Calculated properties

According to HSE06 hybrid DFT, K on Al's site in ScAl7N8 [Cm] (an ordered alloy, on the 2a site with 4 N neighbours at a mean 1.91 Å) (remark: a lower state may be missing; the host's gap may be too narrow) has a charge-state transition level (0/-1) referenced to the VBM of 1.51 eV, a charge-state transition level (0/-1) under the CBM of 3.83 eV, a charge-state transition level (-1/-2) referenced to the VBM of 2.11 eV and a charge-state transition level (-1/-2) under the CBM of 3.23 eV.

At the DD-r²SCAN level, the (V_{Ga}–Be_{Ga}) defect complex in zinc-blende gallium monoarsenide [No. 216] (total magnetic moment 3 μB for q = -1 and 2 μB for q = -2, metastable configuration at q = -1) (remark: the spin is unsure; the pair isn't bound at some charges) shows a charge-state transition level (-1/-2) referenced to the VBM of 0.38 eV and a charge-state transition level (-1/-2) under the CBM of 0.97 eV.

According to DD-r²SCAN, the (Al_{Si}–Al_{Si}) defect complex in 4H-carborundum (most stable geometry for each charge state) (remark: the spin is unsure; its two charges lie on unlike sites or axes; not checked against measurements) has a charge-state transition level (0/-1) referenced to the VBM of 0.39 eV, a pressure dependence of the (0/-1) level above EV, d(ET − EV)/dP of 1 meV/GPa and a pressure coefficient of the (0/-1) transition level relative to the conduction band, as depth below the CBM of 2 meV/GPa.

At the HISS level, the (F_{i}–Hf_{Si}) defect complex in alpha-quartz silicon(IV) oxide (total magnetic moment 1 μB for q = 0 and 0 μB for q = -1, metastable configuration at q = 0) (remark: this method missed its lab check) shows a charge-state transition level (0/-1) referenced to the VBM of 2.35 eV and a charge-state transition level (0/-1) under the CBM of 6.62 eV.

At the G₀W₀@r²SCAN + r²SCAN relaxation energies level, B incorporated on the Zn sublattice in ordered ZnSe0.25S0.75 [P-43m, no. 215] (ordered phase of the alloy) (remark: the host's gap may be too narrow; not converged with the cell's size; not checked against measurements) shows a charge-state transition level (+1/-1) referenced to the VBM of 3.19 eV.

According to r²SCAN with HSE06 band edges + a hydrogenic model with r²SCAN's band mass, an Al_{Sr} center in Aurivillius-phase strontium bismuth tantalum oxide [No. 36] (remark: the host's gap is unsure; this method missed its lab check) has a charge-state transition level (+1/0) referenced to the VBM of 3.77 eV and a charge-state transition level (+1/0) under the CBM of 0.00 eV.

According to DD-RSH-CAM, a Fe_{i} center in alpha-beryllium monoxide (remark: a lower state may be missing; less sure for a partly filled d or f shell; the host's gap may be too wide; the guest may have taken a host atom's site; this method missed its lab check) has a charge-state transition level (+3/+2) referenced to the VBM of 3.45 eV, a charge-state transition level (+3/+2) under the CBM of 8.21 eV, a charge-state transition level (+2/+1) referenced to the VBM of 6.47 eV, a charge-state transition level (+2/+1) under the CBM of 5.19 eV, a charge-state transition level (+1/0) referenced to the VBM of 8.37 eV and a charge-state transition level (+1/0) under the CBM of 3.30 eV.

At the r²SCAN+rVV10 + SOC level, W-site Ni paired with a neighbouring Se vacancy in free-standing ML 2H-WSe2 (remark: such values missed their lab check) shows a charge-state transition level (+1/0) referenced to the VBM of -0.08 eV, a charge-state transition level (+1/0) under the CBM of 1.49 eV, a defect level ε(+1/0) with respect to the vacuum level of -5.17 eV, a charge-state transition level (0/-1) referenced to the VBM of 0.88 eV, a charge-state transition level (0/-1) under the CBM of 0.54 eV and a defect level ε(0/-1) with respect to the vacuum level of -4.21 eV.

At the HSEsol level, Ga on In's site in bixbyite In2O3 [Ia-3] (in its lowest form at each charge) (remark: not checked against measurements) shows a charge-state transition level (+1/0) referenced to the VBM of 0.15 eV, a pressure dependence of the (+1/0) level above EV, d(ET − EV)/dP of -10 meV/GPa and a pressure coefficient of the (+1/0) transition level relative to the conduction band, as depth below the CBM of 45 meV/GPa.

According to r²SCAN+rVV10 on r²SCAN geometries, an extra Ir atom in amorphous La2O3 (mean over cells' lowest sites) (remark: not checked against measurements; a learned potential made the glass; charge or spin leaves the guest in some cells; an electronic state is unsure) has a charge-state transition level (0/-1) referenced to the VBM of 2.56 eV.

At the DD-r²SCAN level, the (Mn_{Ga}–Li_{Ga}) defect complex in wurtzite gallium mononitride [No. 186] (most stable geometry for each charge state) (remark: not checked against measurements) shows a charge-state transition level (0/-1) referenced to the VBM of 1.45 eV, a pressure dependence of the (0/-1) level above EV, d(ET − EV)/dP of 10 meV/GPa and a pressure coefficient of the (0/-1) transition level relative to the conduction band, as depth below the CBM of 27 meV/GPa.

According to DD-RSH-CAM, a vanadium substitutional on B in cubic boron monoarsenide (remark: less sure for a partly filled d or f shell; this method missed its lab check) has a charge-state transition level (+1/0) referenced to the VBM of 0.30 eV, a charge-state transition level (+1/0) under the CBM of 1.50 eV, a charge-state transition level (0/-1) referenced to the VBM of 0.91 eV and a charge-state transition level (0/-1) under the CBM of 0.88 eV.

At the r2SCAN meta-GGA level, the (Cu_{i}–S_{O}) defect complex in monoclinic hafnium(IV) oxide (most stable geometry for each charge state) (remark: not checked against measurements) shows a charge-state transition level (+2/+1) referenced to the VBM of 1.46 eV, a pressure dependence of the (+2/+1) level above EV, d(ET − EV)/dP of -25 meV/GPa and a pressure coefficient of the (+2/+1) transition level relative to the conduction band, as depth below the CBM of 31 meV/GPa.

At the HSE06 hybrid DFT level, Fe on Ge's site in rutile GeO2 [P42/mnm] (net spin 3 μB at charge +1 and 2 μB at charge 0) shows a charge-state transition level (+1/0) referenced to the VBM of 0.20 eV and a charge-state transition level (+1/0) under the CBM of 3.58 eV.

According to HSE06 hybrid DFT, a Sr_{Si} center in beta-trisilicon tetranitride [No. 176] (remark: a charge may not be stable; the host's gap may be too narrow) has a charge-state transition level (0/-1) referenced to the VBM of 1.09 eV and a charge-state transition level (0/-1) under the CBM of 4.68 eV.

According to HSE06 hybrid DFT, P on Ta's site in ferroelectric LiTaO3 [R3c] (remark: the host's gap is unsure) has a charge-state transition level (+2/0) referenced to the VBM of 1.88 eV, a charge-state transition level (+2/0) under the CBM of 3.54 eV, a charge-state transition level (0/-2) referenced to the VBM of 4.42 eV and a charge-state transition level (0/-2) under the CBM of 1.01 eV.

At the DD-RSH-CAM level, Ga on Zn's site in MgZnSe2 [P-4m2] (an ordered alloy) (remark: a lower state may be missing; this method missed its lab check) shows a charge-state transition level (+1/-1) referenced to the VBM of 3.33 eV and a charge-state transition level (+1/-1) under the CBM of 0.42 eV.

According to DD-RSH-CAM, a Li_{As} center in monoclinic diarsenic triselenide (4e position, CN = 3 (Se), average neighbour distance 2.42 Å) has a charge-state transition level (+2/0) referenced to the VBM of 0.61 eV, a charge-state transition level (+2/0) under the CBM of 1.55 eV, a charge-state transition level (0/-2) referenced to the VBM of 1.29 eV and a charge-state transition level (0/-2) under the CBM of 0.87 eV.

According to HSE06 hybrid DFT, a P_{i} center in zinc-blende cadmium(II) telluride (remark: a lower state may be missing; spin-orbit coupling matters here, and is left out; a charge may not be stable; this method missed its lab check) has a charge-state transition level (+3/+1) referenced to the VBM of 0.00 eV, a charge-state transition level (+3/+1) under the CBM of 1.57 eV, a charge-state transition level (+1/0) referenced to the VBM of 0.91 eV, a charge-state transition level (+1/0) under the CBM of 0.66 eV, a charge-state transition level (0/-1) referenced to the VBM of 1.10 eV and a charge-state transition level (0/-1) under the CBM of 0.48 eV.

At the DD-RSH-CAM level, an Ir_{Zn} center in ordered Mg0.5Zn0.5O [No. 26] (atomically ordered alloy) (remark: spin-orbit coupling matters here, and is left out; less sure for a partly filled d or f shell; the host's gap may be too wide) shows a charge-state transition level (0/-1) referenced to the VBM of 5.51 eV and a charge-state transition level (0/-1) under the CBM of 0.22 eV.

According to HSE06 on r²SCAN geometries, a-SiOₓ, x = 1.75, with a single In interstitial (cell average, taking the minimum-energy configuration from each cell) (remark: not checked against measurements; the glass is a bond-switching model; a charge between them is left out, as it didn't stay on the guest) has a charge-state transition level (+3/+1) referenced to the VBM of 0.63 eV.

According to DD-r²SCAN, B on Si's site next to Te on Si's site in diamond cubic Si [Fd-3m] (net spin 0 μB at charge +1 and 1 μB at charge 0) (remark: depends on the cell's size) has a charge-state transition level (+1/0) referenced to the VBM of 0.99 eV and a charge-state transition level (+1/0) under the CBM of 0.16 eV.

According to HSE06 hybrid DFT, interstitial Cu in zinc-blende SiGe [F-43m] (an ordered alloy, net spin 0 μB at charge +1 and 1 μB at charge 0) has a charge-state transition level (+1/0) referenced to the VBM of 0.91 eV and a charge-state transition level (+1/0) under the CBM of 0.18 eV.

At the r2SCAN meta-GGA level, an additional titanium atom in the amorphous Al2O3 matrix (cell average, taking the minimum-energy configuration from each cell) (remark: not checked against measurements; a learned potential made the glass; charge or spin leaves the guest in some cells) shows a charge-state transition level (+2/+1) referenced to the VBM of 3.42 eV and a charge-state transition level (+1/0) referenced to the VBM of 3.92 eV.

At the r²SCAN with HSE06 band edges level, a Bi_{Ga} center in ordered Ga0.875Al0.125As [No. 216] (alloy with ordered site occupancy, 4a crystallographic site with 4 adjacent arsenic atoms, 2.46 Å away on average) (remark: spin-orbit coupling matters here, and is left out; a charge may not be stable) shows a charge-state transition level (+2/+1) referenced to the VBM of 0.29 eV and a charge-state transition level (+2/+1) under the CBM of 1.19 eV.

At the r²SCAN with HSE06 band edges level, interstitial Si in rhombohedral LaAlO3 [R-3c] (remark: r2SCAN misplaces the host's 4f levels; a lower state may be missing; an unsure finite-size correction; a charge may not be stable; the host's gap may be too narrow) shows a charge-state transition level (+4/+3) referenced to the VBM of 3.11 eV and a charge-state transition level (+4/+3) under the CBM of 2.21 eV.

At the HSEsol level, the (F_{O}–Al_{Si}) defect complex in zircon-type hafnium(IV) silicate (most stable geometry for each charge state) (remark: not checked against measurements) shows a charge-state transition level (+1/0) referenced to the VBM of 0.15 eV, a pressure dependence of the (+1/0) level above EV, d(ET − EV)/dP of -4 meV/GPa and a pressure coefficient of the (+1/0) transition level relative to the conduction band, as depth below the CBM of 27 meV/GPa.

At the HSE06 hybrid DFT level, an Ir_{Ga} center in ordered Ga0.125Al0.875N [No. 8] (atomically ordered alloy) (remark: spin-orbit coupling matters here, and is left out; less sure for a partly filled d or f shell; the host's gap may be too narrow) shows a charge-state transition level (+2/+1) referenced to the VBM of 1.53 eV, a charge-state transition level (+2/+1) under the CBM of 3.69 eV, a charge-state transition level (+1/0) referenced to the VBM of 2.22 eV, a charge-state transition level (+1/0) under the CBM of 3.01 eV, a charge-state transition level (0/-1) referenced to the VBM of 3.10 eV and a charge-state transition level (0/-1) under the CBM of 2.12 eV.

Experiment gives ZnTe (F-43m) a defect level above the valence band of 0.15 eV (for Cu, acceptor, Zn site) and a defect level above the valence band of 0.148 eV (for Cu, acceptor). At the HISS level, a Cu_{Zn} center in ZnTe (zinc telluride) [No. 216] (N↑ − N↓ equivalent to 1 μB at q = 0 and 0 μB at q = -1) (remark: this method missed its lab check) shows a charge-state transition level (0/-1) referenced to the VBM of 0.20 eV and a charge-state transition level (0/-1) under the CBM of 2.43 eV.

At the r²SCAN with HSE06 band edges level, a Hf_{Pb} center in orthorhombic lead(II) zirconate (4-fold oxygen-coordinated 4g site, mean bond distance 2.50 Å) (remark: not converged with the cell's size; spin-orbit coupling matters here, and is left out; less sure for a partly filled d or f shell; the host's gap is unsure) shows a charge-state transition level (0/-1) referenced to the VBM of 3.43 eV and a charge-state transition level (0/-1) under the CBM of 0.43 eV.

At the HSE06 hybrid DFT level, the (H_{i}–Ca_{Al}) defect complex in alpha-aluminum(III) oxide [No. 167] (most stable geometry for each charge state) (remark: not checked against measurements) shows a charge-state transition level (+1/0) referenced to the VBM of 0.71 eV, a pressure dependence of the (+1/0) level above EV, d(ET − EV)/dP of 2 meV/GPa and a pressure coefficient of the (+1/0) transition level relative to the conduction band, as depth below the CBM of 49 meV/GPa.

According to r²SCAN+rVV10 on r²SCAN geometries, one extra Be atom in porous carbon-doped silicon oxide (SiCOH) with two methyl groups for each three Si (cell average, taking the minimum-energy configuration from each cell) (remark: not checked against measurements; the glass is a bond-switching model) has a charge-state transition level (+2/0) referenced to the VBM of 2.43 eV.